## Sc2TeSe in R-3m
r2SCAN meta-GGA results
R(450 nm): 21 %
R(550 nm): 28 %
R(633 nm): 46 %
R(650 nm): 49 %

## Cl14 Fe1 Na1 in P1
r2SCAN+rVV10 results
mean net atomic charge of Na from Bader analysis: 0.90 e
mean net atomic charge of Fe from Bader analysis: 1.50 e
mean net atomic charge of Cl from Bader analysis: -0.17 e

## Zr5NiSb3 in P63/mcm
r2SCAN meta-GGA results
second-order elastic constant C11: 226 GPa
second-order elastic constant C12: 87.5 GPa
second-order elastic constant C13: 64.1 GPa
second-order elastic constant C33: 233 GPa
second-order elastic constant C44: 58.7 GPa

## Mn1 Te4 Zr1 in P2/m
HSE06 hybrid DFT results
theoretical E_gap: 0.00 eV